DFT results

r2SCAN gives an O vacancy near the interface of amorphous Y2O3 on amorphous SiO2 (1.3 Å into the amorphous SiO2 from interface 1, at a site bonded to 2 Si + 1 Y) (remark: one site in one model; shallow levels aren't counted; includes a wider rearrangement of the stack) an equilibrium charge state for EF = E_VBM of a-Y2O3 of 2 e and a thermodynamically stable charge state for EF at the a-Y2O3 CBM of 0.00 e.